RhTi2 in Fd-3m; hybrid DFT (HSE06) (remark: without LO-TO splitting); top optical phonon 469 cm-1
Ba2Cl6Sr in P-62m; DFT (PBEsol) (remark: without LO-TO splitting); top optical phonon 228 cm-1